Simulation summary

## Nb3MnSi2Sn2 (No. 187)
PET-OMat-S (machine-learned potential) results
lowest optical phonon at the zone centre (negative if imaginary): 53.54 cm⁻¹

## Sc3Hf2TaCo6 (No. 65), cell parameters taken from Sc3Hf2TaIr6
r²SCAN results
density of states within about 0.4 eV of the Fermi level: 0.446 states/eV per atom
spin polarisation near the Fermi level: 45.26 %
shear modulus (Hill average): 63.81 GPa
Young's modulus (Hill average): 155.1 GPa
largest spin moment on one atom: 1.382 μB
Poisson's ratio (Hill average): 0.215

## orthorhombic BaSi2 (Pnma), +1.5% biaxial strain in the (010) plane, other dimensions held
HSE results
theoretical band gap: 1.4 eV
measured: unstrained BaSi2 (orthorhombic, BaSi2 type, Pnma): band gap = 1.3 eV (300 K, indirect; one of two listed values)

## Cd2GeO4 (No. 139)
DD-RSH-CAM results
theoretical smallest direct gap: 3.708 eV
median energy of the optical transitions: 10.59 eV

## Ti7Mo6 (No. 166), (0001) biaxial strain, ε = +1.5%
EAM (force field) results
volume: 18 Å³ per atom

## CoAg4Al3 (No. 160), magnetic moments reversed on every other (0001) plane
r²SCAN results
volume: 16 Å³ per atom

## MnFe3PtNi3 (Imm2)
GGA-PBEsol results
formation energy: -0.1 eV per atom

## MgSn3O4 (No. 99), under 0.5 GPa pressure
revTPSS results
mean electron effective mass: 0.42 electron masses

## WO2 (No. 141)
TASK results
density of states within about 0.2 eV of the Fermi level: 0.264 states/eV per atom

## K2CdSnI6 (No. 146)
evGW0@r2SCAN results
theoretical band gap: 2.5 eV

## Zr2Se3 (No. 148)
GGA-PBEsol results
volume: 23 Å³ per atom

## HfNb6C2N5 (Imm2), at 8 GPa
PET-MAD-S 1.6 (machine-learned potential) results
volume: 11 Å³ per atom

## Sr2MgSn3 (Cm)
r²SCAN results
density of states within about 0.2 eV of the Fermi level: 0.201 states/eV per atom
shear modulus (Hill average): 16.86 GPa
Young's modulus (Hill average): 43.86 GPa
Poisson's ratio (Hill average): 0.301
longitudinal speed of sound in a polycrystal: 3.433 km/s
transverse speed of sound in a polycrystal: 1.832 km/s

## La2Sc2HfZrPt4 (No. 21), +2.25% shear deformation between [100] and [001]
HSE results
theoretical band gap: 0.0 eV

## NaScTe2 (No. 166)
GGA-PBEsol results
elastic Debye temperature: 227.8 K

## MoNi3 (Pmmm)
r²SCAN results
theoretical band gap: 0.0 eV

## NbRh4Al (F-43m)
r²SCAN results
density of states within about 0.2 eV of the Fermi level: 0.807 states/eV per atom
shear modulus (Hill average): 74.80 GPa
Young's modulus (Hill average): 202.6 GPa
elastic constant C11: 318.2 GPa
elastic constant C12: 188.0 GPa
elastic constant C44: 82.07 GPa

## Nb3V5Ag (Imm2)
GGA-PBEsol results
density of states within about 0.2 eV of the Fermi level: 1.059 states/eV per atom

## SnZnSe2, ultrathin sheet, +1.2% in-plane biaxial strain
HSE06@PBE results
remark: doubtful
electron affinity: 4.0 eV

## Nb5Ir4Pd (P4/mmm), +2% uniaxial strain along [001]
r²SCAN results
lattice constant a: 2.835 Å
lattice constant c: 19.97 Å
density: 13.86 g/cm³
mean distance to the nearest neighbour: 2.803 Å
shortest distance from Ir to its first shell of neighbours: 2.781 Å
longest distance from Ir to its first shell of neighbours: 2.835 Å

## LaYCo (Immm)
GGA-PBEsol results
volume: 25 Å³ per atom

## GaB2As3 (No. 44), cell parameters taken from GaB2P3
HSE results
theoretical smallest direct gap: 1.171 eV

## Si2CO6 (No. 5), (001)-plane biaxial strain: +1.5%, cell clamped out of plane
GGA-PBEsol results
lowest optical phonon at the zone centre (negative if imaginary): 123.4 cm⁻¹
mean electronic relative permittivity: 2.757
long-wavelength refractive index (mean over directions): 1.661

## Na2AlH5 (No. 123)
DFT-LDA results
volume: 11 Å³ per atom

## Ru3Ni (No. 25)
GGA-PBEsol results
volume: 13 Å³ per atom

## NaGeBi (P63mc)
PET-OMat-S (machine-learned potential) results
lowest optical phonon at the zone centre (negative if imaginary): 21.21 cm⁻¹

## Pb2SnS3 (No. 38)
GGA-PBEsol results
hole mass (harmonic mean over directions): 0.173 m_e

## Zr3CN2 (No. 187)
r²SCAN results
volume: 12 Å³ per atom

## Mg2In2S3Te2 (P-3m1)
MACE-MPA-0+D3(BJ) (machine-learned potential) results
shear modulus (Hill average): 16.12 GPa
Young's modulus (Hill average): 41.72 GPa
elastic constant C11: 63.69 GPa
elastic constant C12: 27.67 GPa
elastic constant C13: 13.23 GPa
elastic constant C33: 68.27 GPa

## GeSi4C2 (No. 160)
PET-OMAD-S (machine-learned potential) results
volume: 14 Å³ per atom

## RbAgHgSe2 (No. 119)
HSE results
density: 6.471 g/cm³
mean distance to the nearest neighbour: 2.950 Å
lattice constant a: 4.412 Å
lattice constant c: 14.55 Å
mean distance from the Se site to its 4 nearest neighbours: 2.765 Å

## Hf2Zr2N3 (No. 160)
r²SCAN results
formation energy: -1.7 eV per atom